Simulation summary

| Compound | Space group | Method | Absorption cross section per unit volume of a small sphere in water from 400 to 700 nm [μm²/μm³] | Absorption cross section per unit volume of a small sphere in water from 700 to 1350 nm [μm²/μm³] |
|---|---|---|---|---|
| Ga₈PtZn₂ | #12 | DFT-r2SCAN | 8.3 | 2.9 |